A vanadium dopant on a silicon site in 3C-SiC (3C polytype, charge 0, spin 1/2, about D2d symmetry, nucleus: C with 4 Si at 1.88 to 1.89 Å, 4.76 Å from the atom with the most spin, mean of 8 alike) was studied in r2SCAN on HSE06 geometries (remark: in a test radical the isotropic part was over 25% off the all-electron value), where its isotropic ¹³C hyperfine coupling constant equals 1.96 MHz and its anisotropic ¹³C HFC A_aniso (A∥ = A_iso + 2A_aniso) equals 0.19 MHz.

the gas-phase reaction TiCpH3 → TiCpH2 + H was studied in a collision-limit estimate on ωB97M(2)//PBE0-D3(BJ) (remark: not checked against measurements), where its maximum possible log10 k∞ at 200 °C, k∞ in s⁻¹ equals -9.4, its maximum possible log10 k∞ at 300 °C, k∞ in s⁻¹ equals -4.8 and its maximum possible log10 k∞ at 400 °C, k∞ in s⁻¹ equals -1.6.

Within DFT (PBEsol), isolated Mn(ads) on biaxially strained Pt(111) (ε = −3%, compressive) (remark: not checked against measurements) is found to have an Ea for hopping along the fast-diffusion direction of 0.134 eV.

Within rev-vdW-DF2, an adlayer of CH on Al-terminated D023-ZrAl3(110) (periodic surface cell of 1.47 square nanometres) (remark: not checked against measurements; the surface itself rearranges) is found to have an average formation energy per adsorbed species at 10.2 per square nanometre, relative to CH4 and H2 in the gas phase of 1.54 eV.

Within TASK on r2SCAN geometries, GaSb (F-43m) with Bi on 3.12% of the Sb sites (5.5×10²⁰ cm⁻³) (periodic array of neutral dopants, at the undoped r2SCAN+rVV10 lattice, no spin-orbit coupling) (remark: not checked against measurements) is found to have a doping-induced valence band edge shift (aligned at the host cores) of 0.021 eV, a valence-band-edge spectral weight after doping of 100 %, a projection of the VBM state onto Bi of 2.7 %, a shift of the conduction band minimum on doping, referenced to the host atomic cores of -0.026 eV, a Bloch spectral weight of the CB edge of 100 % and a Bi character of the CBM of 2.3 %.

Within HSE06-D3(BJ)//r2SCAN+rVV10, the reaction O-GaMe2* + AcOH → O-GaMe(OAc)* + CH4 (co-reactant's ligand exchange; following O-H* + GaMe3 → O-GaMe2* + CH4; the grafted Ga is bonded to one O and one OH of the surface) on α-cristobalite SiO2(101) at a hydroxyl coverage of 4.9 nm⁻² (one OH per silanol Si) (computational cell spanning 1.63 nm^2) is found to have a theoretical thin-slab Eg including surface states prior to reaction of 6.05 eV, an ε_HOMO of the starting slab relative to the vacuum level of -7.37 eV, an energy of the slab's lowest unoccupied state relative to the vacuum level before reaction of -1.32 eV, a theoretical band gap Eg of the thin slab with surface states at the transition-state geometry of 6.76 eV, a theoretical gap between the highest occupied and lowest unoccupied levels of the reacted thin slab (surface states included, any gaseous product removed) of 7.13 eV and a slab HOMO energy vs. vacuum after reaction (any gas-phase product removed) of -8.16 eV.

the gas-phase dissociation SbH(tBu)2 → SbH(tBu) + tBu was studied in CCSD(T)//ωB97X-D3(BJ) (remark: not checked against measurements), where its bond dissociation energy at 0 K equals 2.08 eV.

Within RPBE on rescaled rev-vdW-DF2 geometries, a single iodine atom substituted into the ruthenium lattice 0.3 Å beneath the (10-11) face (off-site relaxation of I) (remark: the same calculation in rev-vdW-DF2 missed its lab check on pure metals) is found to have a reaction energy for substituting I for Ru, consuming HI(g) and yielding ½ H2(g) and Ru(s) of -0.67 eV and a segregation energy relative to the equivalent site 4.4 Å below the surface (negative if this site is favored) of -4.77 eV.

Within DFT (r2SCAN), F grain boundary diffusion along the Σ9 (221)[1-10] symmetric tilt boundary in fcc Rh (remark: this method missed its lab check) is found to have a substitutional fluorine energy relative to the most stable fluorine state there of 0.00 eV, a substitutional fluorine–rhodium vacancy pair energy relative to the most stable fluorine state there of 0.93 eV and an E(F_i) − E(most stable F state there) of 0.46 eV.

Within PBEsol on r2SCAN geometries, interstitially incorporated Ni in amorphous ZrO2 (Fermi level at the middle of the band gap) (remark: not checked against measurements; a learned potential made the glass) is found to have a stable charge state q of 2 e.

Within LAK on r2SCAN geometries, an In atom (bonded to 6 O; 3.71 Å from the defect) at an O vacancy holding one H (charge -1; as H on metal; the missing O was bonded to 2 In, 1 Ga and 1 Zn; nearest metals Zn at 2.0 Å, In at 2.2 Å, In at 2.3 Å, Ga at 2.5 Å and Ga at 3.3 Å) in amorphous oxide with a metal composition of In:Ga:Zn = 4:1:1 (remark: such values missed their lab check, which had only other elements; a learned potential made the glass; it may ionize in a larger cell; metals trap two of the electrons, and in HSE06 such forms are almost never as stable as charge +1) is found to have a quadrupole coupling constant C_Q of ¹¹⁵In of 164 MHz.

C_O-H complex near the a-HfO2/a-InGa3Zn2O8 interface (depth in a-InGa3Zn2O8 = 6.8 Å, relative to interface 2) was studied in HISS (remark: one site in one model; the defect moves or rebonds away from this site; an unsure charge correction; the passivant doesn't stay bonded at the defect; includes a wider rearrangement of the stack; not checked against measurements), where its passivation reaction energy at the midgap Fermi level of amorphous InGa3Zn2O8, chemical potential set by H2 molecules (negative if exothermic) equals -1.53 eV.

A sulfur–zirconium defect pair (S_O–Zr_Hf) in monoclinic HfO2 (charge -1, spin 1/2, on the O site with 3 Hf at a mean 2.08 Å, about C1 symmetry, nucleus: Hf with 7 O at 2.05 to 2.25 Å, 3.49 Å from the atom with the most spin) was studied in PBEsol on HSE06 geometries, where its spin density integrated over the atom's Voronoi cell equals 0.017 electrons.

Within r2SCAN+rVV10, the previously adsorbate-free (001) face of monoclinic-phase WO3 in which 3.7 oxygen atoms per nm² have been exchanged for sulfur (in-plane supercell area: 1.08 nm2) is found to have a pre-modification mean Bader charge of surface W that becomes bonded to 1 added S of 3.12 e, a final-state mean Bader charge of surface tungsten bonded to 1 added S of 2.80 e, a mean W–O back-bond length before modification, for back bonds that stay intact, surface W bonded to 1 of the added S of 2.008 Å and a final mean length of surviving W–O back bonds at surface W coordinated by 1 added S of 2.009 Å.

a one-layer AlGaS2Se sheet isostructural with α-In2Se3, atomic layers S-Al-Se-Ga-S counted from the bottom (the polar form is the one with its fourfold metal below, in a form with sixfold metals and the middle anion off-centre, on the polar form's lattice) was studied in DFT-LDA (remark: not checked against measurements), where its E − E_polar equals -195.81 meV per 5-atom cell.

An In atom (neighbours O at 2.06, 2.10, 2.11, 2.11 and 2.28 Å; nearest metal Zn at 2.99 Å; 2.26 Å from the defect) at an O vacancy (charge +2; the missing O was bonded to 4 In; nearest metals In at 2.3 Å, In at 2.5 Å, In at 2.6 Å, Zn at 3.2 Å and In at 3.4 Å) in amorphous oxide with a metal composition of In:Ga:Zn = 4:2:3 was studied in LAK on r2SCAN geometries (remark: such values missed their lab check, which had only other elements; a learned potential made the glass), where its quadrupole coupling constant C_Q of ¹¹⁵In equals 206 MHz and its ηQ equals 0.18.

the transition state for diffusion of Cl into the Al-terminated θ-CuAl2(001) surface (1.4 Cl atoms/nm², between its most stable site up to 2.15 Å deep and that 2.15 to 5 Å deep) was studied in rev-vdW-DF2, where its frequency ν of the softer of the two Cl vibrations perpendicular to the diffusion path, host held fixed equals 137 cm^-1 and its higher frequency of the two Cl modes orthogonal to the reaction coordinate in a rigid host equals 273 cm^-1.

Within DFT (PBEsol), Re_2 cluster on monolayer WS2 (most stable configuration found, no reaction with the surface) (remark: the same calculation in r2SCAN+rVV10 missed its lab check; rests on an intact structure that is metastable against reacting with the surface) is found to have a ΔE per atom relative to bulk metal of 5.17 eV and an Eb/n relative to isolated gas-phase atoms (positive = bound) of 3.62 eV.

Within hybrid DFT (HSE06), a nitrogen–nitrogen defect pair (N_O–N_O) in baddeleyite (ZrO2) (global-minimum configuration found for each charge state) (remark: not checked against measurements) is found to have a relaxation volume in charge state +3 with the Fermi level at the valence band maximum of 5.4 Å3 and a defect relaxation volume in charge state +3 at EF = E_CBM of 3.7 Å3.

Within rev-vdW-DF2, a single Sb adatom on bare MgO(100) (remark: not checked against measurements) is found to have an adatom adsorption energy, E_ads = E(slab+atom) − E(slab) − E(atom) of -0.689 eV.

Within DFT (PBEsol), the band of the bend of NH bonded to two Si (the higher in wavenumber of 2 such; one mode per cell) at the reacting site after the step Ru(chd)(CO)3 → Ru(chd)(CO)2* + CO (chd = 1,3-cyclohexadiene) on (0001) face of beta-Si3N4 carrying 6.0 NH2 sites and 6.0 NH sites per nm² (slab model with a cell area of 1.5 nm²) (remark: not checked against measurements; the product may have lower forms) is found to have an absolute IR intensity A per cell (E-field perpendicular to the surface) of 8.1 km/mol.

Within r2SCAN+rVV10 with HSE06 band edges, a lead dopant on an aluminum site (Pb_Al) in tetragonal ordered AlSb0.5As0.5 [P-4m2] (ordered alloy, chemical potentials referenced to the elemental phases) (remark: not checked against measurements) is found to have a formation energy for EF in the middle of the band gap of 1.43 eV and a most stable charge state with the Fermi level at midgap of 1 e.

an extra La atom in amorphous Zn2SiO4 (charge +3, Fermi level at mid-gap, mean over cells' lowest sites) was studied in PBEsol on r2SCAN geometries (remark: not checked against measurements; a learned potential made the glass), where its incorporation energy with respect to bulk La equals -6.83 eV and its E_sol vs. isolated La atom equals -11.57 eV.

gaseous Sc(tBu)Cl2 (name: (tert-butyl)dichloroscandium) was studied in G0W0@ωB97X-D3(BJ)//ωB97X-D3(BJ) (remark: not checked against measurements), where its ionisation energy of occupied level 7, counted from the highest, degenerate levels grouped equals 13.8 eV, its ionisation energy of occupied level 8, counted from the highest, degenerate levels grouped equals 14.6 eV, its ionisation energy of occupied level 9, counted from the highest, degenerate levels grouped equals 15.4 eV, its ionisation energy of occupied level 10, counted from the highest, degenerate levels grouped equals 16.1 eV, its ionisation energy of occupied level 11, counted from the highest, degenerate levels grouped equals 18.4 eV and its ionisation energy of occupied level 12, counted from the highest, degenerate levels grouped equals 22.5 eV.

Within r2SCAN+rVV10, Zr(NMe2)4 adsorbed on bare GaN(10-10) (molecularly adsorbed at 0.55 per nm²) (remark: partly dissociated, with a bond stretched by over 18%) is found to have a shortest Zr(adsorbate)-N(surface) bond length of 2.24 Å, a shortest N(adsorbate)-Ga(surface) bond length of 1.98 Å, a maximum adsorption-induced Zr–N bond length change of 0.487 Å, a maximum adsorption-induced C–N bond length change of 0.040 Å and a maximum adsorption-induced C–H bond length change of -0.019 Å.

the aqueous cleavage of the Si-N bond of Si(NH2)3-NH2 (a cluster model of silicon nitride) by water (no further explicit waters, etchant at 1 mol/L, associative path) was studied in DLPNO-CCSD(T)/CBS//B3LYP-D4 plus ωB97M-V/SMD solvation (remark: this method missed its lab check; the change with temperature is unreliable; ωB97M-V's Si-N barriers are far below those from measured etch rates), where its lg(k/s⁻¹) per bond from Eyring theory in pure H2O at 80 °C equals -3.1 and its lg(k/s⁻¹) per bond from Eyring theory in pure H2O at 160 °C equals -0.9.

Within PBEsol ΔSCF on HSE06 geometries, an O atom (bonded to 2 Si at 1.64 to 1.67 Å with an angle of 141°; 3.4 Å from the defect's centre; 1.0 Å into the amorphous SiO2 from the Si/SiO2 interface at the channel's upper face) at a Si dangling bond (backed by three Si) (charge 0; spin moment 1 μB; 0.6 Å into the Si from the Si/SiO2 interface at the channel's upper face) in a stack of Hf0.5Zr0.5O2 on SiO2/Si(001) (remark: atoms' shifts narrowly missed their lab check; one small model of the interface; the mean of any spin-split line) is found to have an O 1s binding energy shift with respect to the same atom without the defect of -0.07 eV.

the surface reaction Ir(CH2CHCH2)3_ads → Ir(CH2CHCH2)2(CH2CHCH)_ads + H_ads on Ir(111) with 7.4 × 10¹⁴ cm⁻² of preadsorbed O (periodic surface cell of 1.61 square nanometres) was studied in r2SCAN+rVV10//rev-vdW-DF2 (remark: the same calculation in rev-vdW-DF2 missed its lab check on clean surfaces' barriers; the barrier may be too low, as DFT didn't follow the whole path; the clean surface was searched harder than the layer; it binds differently on the clean surface), where its change in transition-state energy from the clean surface, with both energies relative to the gas equals 0.82 eV.

Within DFT (r2SCAN), an O atom (bonded to 2 In and 2 Ga; 3.94 Å from the defect) at an O vacancy with one H 2.1 Å away (charge -1; as H on metal; the missing O was bonded to 2 Ga and 1 Zn; the metals nearest to the vacant site are Ga at 1.4 Å, Ga at 1.4 Å, Zn at 2.1 Å, In at 3.1 Å and Zn at 3.1 Å) in amorphous oxide with a metal composition of In:Ga:Zn = 1:1:2 (remark: such values missed their lab check; a learned potential made the glass; metals trap two of the electrons, and in HSE06 such forms are almost never as stable as charge +1) is found to have a NQCC C_Q for ¹⁷O of 3.99 MHz and a ηQ of 0.53.

Within r2SCAN on HSE06 geometries, Mg on Hf's site next to W on Hf's site in HfZrO4 [Pc] (polar orthorhombic phase, Hf and Zr in alternate (001) planes, charge -1, spin 1/2, about C1 symmetry, nucleus: W with 7 O at 1.92 to 2.27 Å, part of the defect and with the most spin) is found to have a spin density integrated over the atom's Voronoi cell of 0.731 electrons.

N substituting for O close to the interface between amorphous Al2O3 and bixbyite In2O3(001) (7.2 Å past interface 1 into the bixbyite In2O3) was studied in HISS (remark: one site in one model; a metastable level in HSE06; the defect moves or rebonds away from this site; includes a wider rearrangement of the stack; an unsure charge correction; the same calculation in HSE06 missed its lab check), where its ε(+4/+3) above EV of bixbyite In2O3 equals 2.32 eV.

Within hybrid DFT (HSE06), N on O's site next to Zn on Sn's site in rutile SnO2 [P42/mnm] (charge 0, spin 1/2, about C1 symmetry, nucleus: Sn with 5 O at 2.02 to 2.11 Å and 1 N at 2.16 Å, 2.16 Å from the atom with the most spin) (remark: the isotropic part lacks core polarization) is found to have an isotropic component of the tin-119 hyperfine tensor of 303 MHz and a ¹¹⁹Sn dipolar hyperfine coupling T (A∥ = a_iso + 2T) of 9.37 MHz.